SevenNet-0 (machine-learned potential) gives Ga₃CuNiPdY₃ [P-6, hexagonal] (remark: doubtful: it relaxed to a cell whose proportions differ from the given one's by over 8%) a lowest zone-centre optic mode frequency (negative when imaginary) of 73.72 cm⁻¹.
PET-MAD-S 1.6 (machine-learned potential) gives Li₄Au₅ [I4/mmm, tetragonal] a lowest zone-centre optic mode frequency (negative when imaginary) of 35.83 cm⁻¹.
PET-OMat-S (machine-learned potential) gives CrNa₃H₆ [C2/m, monoclinic] a lowest zone-centre optic mode frequency (negative when imaginary) of 64.44 cm⁻¹.
PET-OMAD-S+D3(BJ) (machine-learned potential) predicts that C₁₀H₉NO₂ [P2₁, monoclinic] (at 1 GPa) has a lowest zone-centre optic mode frequency (negative when imaginary) of 38.55 cm⁻¹.
r2SCAN meta-GGA predicts that Si2GeSn [Pmm2] has a lowest zone-centre optic mode frequency (negative when imaginary) of 85.43 cm⁻¹.
vdW-DF-cx gives C₂H₄N₂S₂ [P2₁/c, monoclinic] (at 4 GPa) a lowest zone-centre optic mode frequency (negative when imaginary) of 94.35 cm⁻¹.
PET-MAD-S 1.6 (machine-learned potential) gives AlGa₃NSb₃ [R3m, rhombohedral] a lowest zone-centre optic mode frequency (negative when imaginary) of -58.09 cm⁻¹.
r2SCAN meta-GGA predicts that ZrIr2Si2 [I4/mmm] has a lowest zone-centre optic mode frequency (negative when imaginary) of 103.3 cm⁻¹.
PET-OMat-S (machine-learned potential) predicts that Ta2Pd4Au3 [C2/m] has a lowest zone-centre optic mode frequency (negative when imaginary) of 73.98 cm⁻¹.
MACE-MPA-0 (machine-learned potential) gives Ni₃PdSc₄ [R-3m, rhombohedral] a lowest zone-centre optic mode frequency (negative when imaginary) of 80.17 cm⁻¹.
DFT (PBEsol) gives NiHfSi₂ [Cmcm, orthorhombic] a lowest zone-centre optic mode frequency (negative when imaginary) of 93.56 cm⁻¹.
MACE-MPA-0 (machine-learned potential) gives AlCo₂YCa [Imm2, orthorhombic] a lowest zone-centre optic mode frequency (negative when imaginary) of 116.1 cm⁻¹.
DFT (PBEsol) gives BiLi₉Sb₂ [Immm, orthorhombic] (-0.75% biaxial strain in the (001) plane) a lowest zone-centre optic mode frequency (negative when imaginary) of 45.46 cm⁻¹.
MACE-MPA-0 (machine-learned potential) predicts that Pd₁₂V₂AlTi [I4/mmm, tetragonal] has a lowest zone-centre optic mode frequency (negative when imaginary) of 41.62 cm⁻¹.
PET-OMat-S (machine-learned potential) predicts that CuKRbP [P2₁/m, monoclinic] has a lowest zone-centre optic mode frequency (negative when imaginary) of 56.50 cm⁻¹.
DFT (PBEsol) gives Pd₄NbTi [C2/m, monoclinic] a lowest zone-centre optic mode frequency (negative when imaginary) of 101.1 cm⁻¹.